First-principles data

crystal, space group, system, theory, remark, result
P2 S6 Zn2, C2/m, -, r²SCAN+rVV10, -, electron Fröhlich coupling constant α 1.14; binding energy of the large electron polaron 30.9 meV; Fröhlich coupling constant for holes 1.70; large hole polaron binding energy 46.3 meV; static dielectric constant ε0 in the Fröhlich polaron model 13.4; mean longitudinal optical phonon energy ħω_LO 27 meV
As2 Se3, R-3m, -, r2SCAN meta-GGA, -, highest hole effective mass in any crystal direction 0.32 m0; energy separation to the next band at the valence band maximum 1.36 eV; smallest splitting between the lowest and next conduction bands near the conduction band minimum 0.29 eV; minimum VB1–VB2 splitting over states near the VBM 1.08 eV; r²SCAN mean in-plane hole mass 0.24 m0
Cu1 F1 Se1 Sr1, P4/nmm, -, the Wannier-Mott model (on r²SCAN's masses and permittivity), -, effective Bohr radius of the Mott-Wannier exciton 12.9 Å; exciton binding energy in the hydrogenic Wannier model 0.106 eV
half-Heusler HfNiSn, F-43m, -, r²SCAN+rVV10, -, calculated minimum direct band gap 1.40 eV
K3 Na2 P3 Th1, C2/m, -, r²SCAN+rVV10, -, ρ 2.97 g/cc; energy relative to competing phases 39 meV atom⁻¹; cohesive energy 3.15 eV/atom
C4 Cs1 In2, Pmma, -, "r²SCAN+rVV10, from the optical spectrum", -, plasma frequency ωp of the free electrons 4.77 eV
NbO2(ClO2), P21/m, -, r²SCAN+rVV10, -, lowest optical phonon frequency 71 cm^-1; highest zone-centre vibrational frequency including the LO shift 979 cm^-1; total bandwidth of hyperbolic dispersion 673 cm^-1; ω_min of the polar optical modes 97 cm^-1
Br2 F1 Rb1, P4/mmm, -, HSE06 hybrid DFT, -, calculated minimum direct band gap 2.93 eV
Cd1 In1 Mg2, Fm-3m, -, r2SCAN meta-GGA, -, ρ 5.26 g/cc; energy relative to competing phases 30 meV atom⁻¹; cohesive energy 1.82 eV/atom; DOS at the Fermi level 0.36 per eV per atom
LiAl4B3, P-3m1, -, r2SCAN meta-GGA, -, energy relative to competing phases 101 meV atom⁻¹; DOS at the Fermi level 0.27 per eV per atom
olivine-type Ca2SiSe4, -, -, r²SCAN+rVV10 with independent particles and HSE06's gap, -, ion-clamped dielectric constant within the independent-particle approximation (IPA) 4.86; V-number 17.3; polarization anisotropy of the absorption onset 0.11 eV; absorption coefficient at 589 nm 0.00 per μm
Re5C2, P-3m1, no spin, r2SCAN meta-GGA, -, calculated bandgap energy 0.00 eV
Be2 Cl5 Cs1, P31m, -, r²SCAN+rVV10, without LO-TO splitting, top zone-centre optical mode 701 cm^-1
Sr2TaN3, Cmc21, -, DD-r²SCANH with spin-orbit coupling, -, calculated bandgap energy 2.55 eV
C2 Ga1 Li1 N4, C2/m, -, r²SCAN+D4, -, V/N 10.1 Å³/atom
In1 Mg3, Fm-3m, temperature: 800, "PET-MAD, by heating in classical dynamics", -, lowest temperature at which the thermally averaged structure changes symmetry on heating in MD with a foundation-model potential 75 K
Be1 Co1 H4, Cmcm, element: H, "PET-OMat, harmonic, on a structure that the potential relaxed and DFT didn't", -, "minimum optical mode frequency at Γ from a machine-learning force field (MLFF, imaginary modes negative) -122 cm^-1; maximum phonon frequency at Γ from a machine-learned interatomic potential (no NAC) 1857 cm^-1; lowest phonon frequency at cell-doubling wavevectors from a machine-learning potential (negative if imaginary) -174 cm^-1; largest imaginary phonon frequency from a machine-learning potential (given as negative, 0 if none) -174 cm^-1; highest phonon frequency from a machine-learned interatomic potential 1898 cm^-1"
Re4Os2PdC, P-6m2, -, r2SCAN meta-GGA, -, V/N 13.3 Å³/atom
Br2 I1 Se1, Imm2, "wavelength: 633, thickness: 10", r2SCAN meta-GGA, -, redness (a*) -1; CIELAB b* 4; C*ab 4; solar absorptance αs (flat surface) 50 %; visible light transmission (VLT) at 10 nm film thickness 32 %; hyperbolic bandwidth 2.94 eV
Ti5MoAu2, P-4m2, -, r²SCAN+rVV10, -, spectrally averaged (700–1350 nm) volume-normalised absorption of a small nanosphere in water 3.1 μm² per μm³; spectrally averaged (400–700 nm) volume-normalised absorption of a small nanosphere in water 15.0 μm² per μm³
Mo3Re, Fm-3m, -, PBEsol with the coupling to phonons, -, γ 17.29 mJ/(mol K²)
H3 Y2, P42/mcm, -, linear response in r²SCAN, -, λep 0.40
Cd1 K6 Te4, P63mc, -, r²SCAN+rVV10, -, frequency of the softest optical mode at the Brillouin-zone center 38 cm^-1; highest zone-centre vibrational frequency including the LO shift 166 cm^-1; mean infrared-active phonon frequency 104 cm^-1
Al1 Y1, Cmcm, -, r2SCAN meta-GGA, -, net magnetic moment μ 0.20 μB/atom